Calculated properties

When Sr$_{2}$CaTi$_{3}$O$_{9}$(001) [P4/mmm] is calculated with DFT (r2SCAN), the surface energy is 1.21 J m-2.